Mg3Y2Si3N8 (space group Pm, monoclinic), neutral interstitial Y, 32-atom host supercell, chemical potentials taken from the elemental phases / WC (remark: doubtful: it includes the strain energy of another functional's geometry) / formation energy 2.52 eV
In4BiSb3 (space group I4mm, tetragonal) / PBEsol / calculated VBM–CBM gap 0.00 eV
Cu3Al4 (space group R-3m, rhombohedral), (11-20)-oriented surface, t_film = 7.0 Å / r²SCAN / work function 4.43 eV
Ga3PAs2 (space group C222_1, orthorhombic), (110)-oriented surface, t_film = 5.3 Å / HISS+SOC (remark: doubtful: the cells may differ in a second way, such as a distortion that only some of them made, so their differences needn't come from the stated change) / ionization energy 5.24 eV
Ru2Ir3Co2 (space group C2/m), (100) surface, 8.7 Å film / vdW-DF2 (remark: doubtful: it includes the strain energy of another functional's geometry) / surface energy γ 2.06 J m-2
Cd2MnNbO6 (space group C2, monoclinic) / r²SCANh (remark: not the ground state) / calculated VBM–CBM gap 2.13 eV
SrRu2GeAs (space group I4mm, tetragonal) / rev-vdW-DF2 / mean density of states in a window of roughly ±0.4 eV centred on EF 0.501 states/eV per atom
germanium diselenide (space group Fdd2, orthorhombic), C-for-Ge substitution (site 1 of 2), 1 out of 12 / HSE06 / calculated largest energy gap near the Fermi level 2.242 eV / calculated gap between the highest occupied and lowest unoccupied levels 2.242 eV; vs experiment: undoped GeSe2 (amorphous): optical gap 2.25 eV
Sr2Bi2O2S3 (space group C2/m), (010) surface, 4.0 Å film / r²SCAN / surface energy γ 0.46 J m-2
Mg4Pt2GaGe (space group P-6m2), (11-20) surface, 6.5 Å film / r²SCAN / average nearest-neighbor distance 2.619 angstrom / height difference between the highest and lowest nuclei in the film 4.766 angstrom / shortest interatomic distance 2.401 angstrom
HfV3In2C2 (space group P3m1, trigonal), Ti-for-vanadium substitution (site 3 of 3), 1 out of 12 / r²SCAN+SOC / mean density of states in a window of roughly ±0.4 eV centred on EF 0.584 states/eV per atom
BaPdSnSi2 (space group I4mm, tetragonal), Ni-for-Pd substitution, 1 out of 5 / r²SCAN / mean density of states in a window of roughly ±0.4 eV centred on EF 0.334 states/eV per atom
Heusler ScPd2Al (space group Fm-3m, cubic) / HSE06 / mean density of states in a window of roughly ±0.2 eV centred on EF 0.380 states/eV per atom / mean Fermi speed 8.091 10⁵ m/s
CaMnIrGe2 (space group I-4m2, tetragonal), (100)-oriented surface, t_film = 8.0 Å / r²SCAN / magnetization M 0.70 μ_B/atom
Hf3ZrP4 (space group P3m1), neutral Hf-on-Zr antisite, 32-atom cell / r²SCAN / mean density of states in a window of roughly ±0.4 eV centred on EF 0.265 states/eV per atom
Pd7CuP2 (space group I4/mmm, tetragonal), (100)-oriented surface, t_film = 3.9 Å / r²SCAN+SOC (remark: doubtful: it includes the strain energy of another functional's geometry) / surface energy γ 1.29 J m-2